Task: estimate the rev-vdW-DF2 result for atomic Cl adsorbed on Si-terminated MnP-type RhSi(011) (axes b < a < c) precovered with 8.8 Cl per nm² (1.58 nm² cell) (remark: this method missed its lab check on clean surfaces).
Answer: adsorption energy ΔE_ads (exothermic negative) -2.74 eV and ΔΔE_ads vs. clean surface (positive = weaker binding) 0.89 eV

Q: What does optB88-vdW//rev-vdW-DF2 give for PF₃-precovered Ru(0001) (2.9 PF₃ per nm²) with adsorbed O₂ (slab area 1.02 × 10⁻¹⁴ cm² per cell) (remark: the same calculation in rev-vdW-DF2 missed its lab check on clean surfaces; an adsorbed state may be short-lived)?
A: The adsorption energy ΔE_ads (exothermic negative) is -2.29 eV.

Task: estimate the ωB97M-V//r²SCAN+rVV10 result for CO adsorbed on α-quartz SiO2(10-10) with 7.6 vicinal silanols per nm² (coverage 0.76 per nm², intact) (remark: the same calculation in r2SCAN+rVV10 missed its lab check).
Answer: adsorbate binding energy E_b (more negative = stronger binding) -0.19 eV

Task: estimate the RPBE//rev-vdW-DF2 result for atomic chlorine on the aluminum/nickel-terminated NiAl(110) surface precovered with hydrogen at 12.8 atoms/nm² (slab area 0.94 × 10⁻¹⁴ cm² per cell) (remark: the same calculation in rev-vdW-DF2 missed its lab check on clean surfaces).
Answer: adsorption energy ΔE_ads (exothermic negative) -2.89 eV and ΔΔE_ads vs. clean surface (positive = weaker binding) -0.11 eV

Task: estimate the RPBE-D3//r²SCAN+rVV10 result for adsorbed CF₂ on the hydroxylated (001) surface of monoclinic ZrO₂, with 7.5 bridging OH groups per nm² (undissociated, 0.93 molecules/nm²) (remark: not checked against measurements; at best metastable, as a reacted form is lower in r2SCAN+rVV10).
Answer: adsorbate binding energy E_b (more negative = stronger binding) -0.93 eV

Q: What does rev-vdW-DF2 give for SiH₃CH₃/Mo₃Si(110) (Si termination, CO precoverage 3.0 nm⁻²) (slab area 1.35 × 10⁻¹⁴ cm² per cell) (remark: this method missed its lab check on clean surfaces)?
A: The adsorption energy ΔE_ads (exothermic negative) is -1.40 eV and the ΔΔE_ads vs. clean surface (positive = weaker binding) is 0.03 eV.

Task: estimate the RPBE//rev-vdW-DF2 result for RhCl(PF₃)₂ on Rh(100) (remark: the same calculation in rev-vdW-DF2 missed its lab check; a bond is so stretched that an adsorbate may be little more than its pieces; some starts fell apart, so it may be short-lived).
Answer: adsorption energy ΔE_ads (exothermic negative) -2.10 eV and E_form (ref. Rh(s), HCl(g), HF(g), PH₃(g), H₂(g)) -4.22 eV

Task: estimate the r²SCAN+rVV10//rev-vdW-DF2 result for Si₂H₆ adsorbed on Ir(111) precovered with 2.5 Me-amd per nm² (1.61 nm² cell, Me-amd: N,N'-dimethylacetamidinate) (remark: the same calculation in rev-vdW-DF2 missed its lab check on clean surfaces; it may split as it lands).
Answer: adsorption energy ΔE_ads (exothermic negative) -0.48 eV

Task: estimate the rev-vdW-DF2//r²SCAN+rVV10 result for hydroxylated α-Al₂O₃(0001) with 5.1 terminal OH and 5.1 bridging OH per nm², with BCl₃ adsorbed (undissociated, 0.73 molecules/nm²) (remark: not checked against measurements; at best metastable, as a reacted form is lower in r2SCAN+rVV10).
Answer: adsorbate binding energy E_b (more negative = stronger binding) -1.18 eV

Task: estimate the rev-vdW-DF2 result for adsorbed RuCl₂(CO)₃ on the mixed Ru/Si-terminated (110) surface of CsCl-type RuSi with a precoverage of 14.4 Si atoms per nm² (slab area 0.97 × 10⁻¹⁴ cm² per cell) (remark: this method missed its lab check on clean surfaces; the surface itself rearranges).
Answer: adsorption energy ΔE_ads (exothermic negative) -2.27 eV and ΔΔE_ads vs. clean surface (positive = weaker binding) 0.88 eV

Task: estimate the HSE06-D3//r²SCAN+rVV10 result for 1,1,1,5,5,5-hexafluoro-4-hydroxypent-3-en-2-one on clean In₀.₅Ga₀.₅As(110) (undissociated, 0.69 molecules/nm²) (remark: the same calculation in r2SCAN+rVV10 missed its lab check; the alloy is an ordered stand-in).
Answer: adsorbate binding energy E_b (more negative = stronger binding) -1.11 eV

Task: estimate the rev-vdW-DF2 result for SiCl₄ adsorbed on Si-terminated tetragonal WSi₂(112) precovered with 4.8 CH₃ per nm² (slab area 1.24 × 10⁻¹⁴ cm² per cell) (remark: this method missed its lab check on clean surfaces).
Answer: adsorption energy ΔE_ads (exothermic negative) -0.25 eV and ΔΔE_ads vs. clean surface (positive = weaker binding) 0.16 eV

Task: estimate the RPBE//rev-vdW-DF2 result for HCl/Si-covered δ-Ni₂Si(100) (b < a < c, Ni-terminated, 15.3 Si/nm²) (slab area 1.05 × 10⁻¹⁴ cm² per cell) (remark: the same calculation in rev-vdW-DF2 missed its lab check on clean surfaces).
Answer: adsorption energy ΔE_ads (exothermic negative) 0.02 eV

Task: estimate the rev-vdW-DF2//r²SCAN+rVV10 result for SiHMe3 adsorbed on bare rutile TiO2(110) (coverage 0.87 per nm², intact) (remark: not checked against measurements; depends on the slab's thickness; at best metastable, as a reacted form is lower in r2SCAN+rVV10).
Answer: adsorbate binding energy E_b (more negative = stronger binding) -0.81 eV

Q: What does r²SCAN+rVV10 give for RuCp2 adsorbed on bare Si0.5Ge0.5(100), with buckled dimers (p(2×2)) (coverage 0.82 per nm², intact) (remark: this method missed its lab check; partly dissociated, with a bond stretched by over 18%; one random arrangement of the alloy)?
A: The adsorbate binding energy E_b (more negative = stronger binding) is -1.94 eV.

Q: What does r²SCAN+rVV10 give for Ru(EtCp)2 adsorbed on bare cubic TaN(100), distorted (coverage 0.65 per nm², intact) (remark: this method missed its lab check; a lower magnetic state wasn't used; partly dissociated, with a bond stretched by over 18%; the thin slab distorts; the surface is metastable, as it has a lower form; a bond of the surface opens)?
A: The adsorbate binding energy E_b (more negative = stronger binding) is -1.35 eV.

Task: estimate the HSE06-D3//r²SCAN+rVV10 result for CO2 adsorbed on bare β-Si3N4(0001) (coverage 0.67 per nm², intact) (remark: not checked against measurements; the surface is metastable, as it has a lower form).
Answer: adsorbate binding energy E_b (more negative = stronger binding) -3.74 eV

Task: estimate the r²SCAN+rVV10 result for N adatom on H-terminated Ge(110) (one H per top-layer Ge atom) (coverage of 0.74 nm⁻²) (remark: not checked against measurements; at best metastable, as a reacted form is lower in r2SCAN+rVV10; a bond of the surface opens).
Answer: adsorbate binding energy E_b (more negative = stronger binding) -2.87 eV and E_ads (vs. ½ N₂) 1.92 eV

Q: What does r²SCAN+rVV10 give for SiH(NMe2)3 adsorbed on hydroxylated monoclinic HfO2(001), with 7.6 bridging OH per nm² (undissociated, 0.95 molecules/nm²) (remark: not checked against measurements)?
A: The adsorbate binding energy E_b (more negative = stronger binding) is -1.11 eV.

Q: What does optB88-vdW//rev-vdW-DF2 give for Si2Cl6 adsorbed on Si-terminated CoSi2(111) precovered with 2.7 Me-amd per nm² (1.49 nm² cell, Me-amd: N,N'-dimethylacetamidinate) (remark: the same calculation in rev-vdW-DF2 missed its lab check on clean surfaces; the layer has a lower arrangement that the search missed)?
A: The adsorption energy ΔE_ads (exothermic negative) is -0.79 eV.

Task: estimate the vdW-DF2 result for RuCp2 adsorbed on Pt(111), with a quarter layer of O in fcc hollows (2×2) (undissociated, 0.94 molecules/nm²) (remark: not checked against measurements; partly dissociated, with a bond stretched by over 18%; a bond of the surface opens).
Answer: adsorbate binding energy E_b (more negative = stronger binding) -0.43 eV

Q: What does r²SCAN+rVV10 give for phenol adsorbed on Si(111), with one H on each top Si atom (undissociated, 0.87 molecules/nm²) (remark: not checked against measurements)?
A: The adsorbate binding energy E_b (more negative = stronger binding) is -0.37 eV.

Task: estimate the vdW-DF2 result for MeOH adsorbed on bare Nb(110) (coverage 0.81 per nm², intact) (remark: the same calculation in r2SCAN+rVV10 missed its lab check; at best metastable, as a reacted form is lower in r2SCAN+rVV10).
Answer: adsorbate binding energy E_b (more negative = stronger binding) -0.69 eV

Task: estimate the rev-vdW-DF2//r²SCAN+rVV10 result for TDMAH/NiO(100) (clean surface) (undissociated, 0.73 molecules/nm²) (remark: not checked against measurements; no Hubbard U).
Answer: adsorbate binding energy E_b (more negative = stronger binding) -3.04 eV

Task: estimate the optB88-vdW//rev-vdW-DF2 result for CH₃_ad on the Si-terminated (112) facet of tetragonal MoSi₂ in the presence of 16.9 preadsorbed silicon atoms per nm² (slab area 1.24 × 10⁻¹⁴ cm² per cell) (remark: the same calculation in rev-vdW-DF2 missed its lab check on clean surfaces; the surface itself rearranges; the layer rearranges into a lower form than its reference; the layer has a lower arrangement that the search missed).
Answer: adsorption energy ΔE_ads (exothermic negative) -2.98 eV

Task: estimate the RPBE//rev-vdW-DF2 result for Si₂H₆ on Si-precovered (15.6 nm⁻²), Si-terminated NiSi₂(111) (slab area 1.15 × 10⁻¹⁴ cm² per cell) (remark: the same calculation in rev-vdW-DF2 missed its lab check on clean surfaces).
Answer: adsorption energy ΔE_ads (exothermic negative) 0.27 eV and ΔΔE_ads vs. clean surface (positive = weaker binding) 0.07 eV

Task: estimate the optB88-vdW//rev-vdW-DF2 result for CO-precovered Mo(110) (9.1 CO per nm²) with adsorbed Mo(CH₂CHCHCH₂)₃ (slab area 1.75 × 10⁻¹⁴ cm² per cell) (remark: the same calculation in rev-vdW-DF2 missed its lab check on clean surfaces; the program warned about an electronic state; includes a transfer of charge that depends on the cell, and is probably overstated).
Answer: adsorption energy ΔE_ads (exothermic negative) -1.34 eV

Task: estimate the r²SCAN+rVV10 result for CF4 adsorbed on bare GaAs(110) (coverage 0.74 per nm², intact) (remark: this method missed its lab check).
Answer: adsorbate binding energy E_b (more negative = stronger binding) -0.23 eV

Q: What does optB88-vdW//rev-vdW-DF2 give for SiF₃CH₃ adsorbed on a Si-terminated ZrSi₂(021) slab (axes c < a < b) (remark: the same calculation in rev-vdW-DF2 missed its lab check)?
A: The adsorption energy ΔE_ads (exothermic negative) is -0.37 eV and the formation energy relative to CH₄(g), SiH₄(g), HF(g) and H₂(g) is -4.39 eV.

Q: What does r²SCAN+rVV10//rev-vdW-DF2 give for Si2Cl6 adsorbed on Si-terminated IrSi(011) (axes b < a < c) precovered with 2.5 CH2CHCH2 per nm² (slab area 1.57 × 10⁻¹⁴ cm² per cell) (remark: the same calculation in rev-vdW-DF2 missed its lab check on clean surfaces)?
A: The adsorption energy ΔE_ads (exothermic negative) is -0.57 eV and the ΔΔE_ads vs. clean surface (positive = weaker binding) is 0.09 eV.

Task: estimate the RPBE-D3//r²SCAN+rVV10 result for N₂ on a GaN(0001) slab with OH on three out of four top Ga atoms and H₂O on the others (undissociated, 0.95 molecules/nm²) (remark: not checked against measurements; the slab has an unscreened polarization field; the surface is metastable, as it has a lower form).
Answer: adsorbate binding energy E_b (more negative = stronger binding) -0.12 eV

Task: estimate the r²SCAN+rVV10//rev-vdW-DF2 result for CH₃ adsorbed on the I-precovered Si-terminated C54-TiSi₂(111) surface (5.9 I/nm²) (slab area 1.36 × 10⁻¹⁴ cm² per cell) (remark: the same calculation in rev-vdW-DF2 missed its lab check on clean surfaces; the layer has a lower arrangement that the search missed).
Answer: adsorption energy ΔE_ads (exothermic negative) -1.86 eV and ΔΔE_ads vs. clean surface (positive = weaker binding) 0.23 eV